Simulation summary

HSE06@PBE run on CsRbPtCl6 [F-43m], (110) surface, 7.4 Å film finished: EA = 4.3 eV
LDA run on Pb1 S1 Se1 Sn1 [R3m] finished: elastic stiffness coefficient c44 = 56.18 GPa, ν_VRH = 0.254, aggregate compressional wave velocity VP = 3.894 km/s, vt (polycrystal) = 2.236 km/s, θD^el = 252.8 K
GGA-PBE run on Fe5 Ni1(010) slab [Cmmm], film thickness 18.1 Å finished: average nearest-neighbor distance ⟨dNN⟩ = 2.453 angstrom, z_max − z_min of the slab's atomic positions = 16.02 angstrom, minimum interatomic distance = 2.425 angstrom
PBE+SOC run on ZrO2, (001) film, about 8 Å thick finished: EA = 3.0 eV